2H-AlN, C substituting for N paired with Hf substituting for Al, charge -1, spin 1/2, about Cs symmetry, nucleus: Al with 4 N at 1.90 to 1.94 Å, 2.95 Å from the atom with the most spin, mean of 2 alike by PBEsol on HSE06 geometries -> ²⁷Al C<sub>Q</sub> -1.80 MHz, atomic spin population (Voronoi partitioning) 0.124 electrons